Simulation summary

We ran PBEsol on trigonal K<sub>2</sub>InScS<sub>4</sub> (P-3m1) and found that its volume is 23 Å³/atom.